Calculated properties

[DFT-PBEsol] Pb3Mo2O7 in I4/mmm, No. 139: E_f = -1.49 eV/atom
[PET-MAD-S 1.6 (machine-learned potential)] LiCuAl2 in P-3m1, No. 164: E_f = -0.01 eV/atom